## Ga2AlP2As (Imm2), (010) surface, 7.8 Å film
GGA-PBEsol results
ionization potential (IP): 5.32 eV

## 4H-SnS<sub>2</sub>, freestanding sheet, 4-layer-thick film
PBE+D3 results
remark: doubtful
ionization potential (IP): 6.61 eV
experiment: SnS2 (P-3m1): ionisation energy 6.44 eV (single crystal, 300 K, slight surface contamination, possible band bending, XPS)

## tetragonal InTlSe<sub>2</sub>(101), 5.2 Å thick film
GGA-PBEsol results
ionization potential (IP): 4.70 eV

## ZnCdSSe(11-20) (P3m1), 6.0 Å thick film
HSE06@PBE results
ionization potential (IP): 6.55 eV

## alpha-MoCl<sub>3</sub>, freestanding sheet, 2-layer-thick film
rev-vdW-DF2 results
ionization potential (IP): 5.46 eV

## HfZrS4 (C2/m), sheet, 1 layer
optB88-vdW results
ionization potential (IP): 6.78 eV

## MgI<sub>2</sub>, neutral I vacancy (V<sub>I</sub>) in a sheet, simulation box of 36 atoms
HSE06 hybrid DFT results
ionization potential (IP): 4.40 eV

## GaAl2P3 (Cc), (010) surface, 11.7 Å film
optB88-vdW results
ionization potential (IP): 5.59 eV

## In<sub>5</sub>P<sub>4</sub>As(100) (I-4m2), 6.4 Å thick film
revPBE+D3(BJ) results
ionization potential (IP): 5.04 eV

## ZnSe, (110) surface slab, ≈12 Å thick, Se → S substitution at the outermost Se sites
GGA-PBEsol results
ionization potential (IP): 5.71 eV

## Zr<sub>2</sub>N<sub>2</sub>S(11-20) (P6<sub>3</sub>/mmc), 5.4 Å thick film
r2SCAN meta-GGA results
ionization potential (IP): 6.44 eV

## Ga<sub>3</sub>PAs<sub>2</sub>(100) (Imm2), 3.9 Å thick film
GGA-PBEsol results
ionization potential (IP): 5.33 eV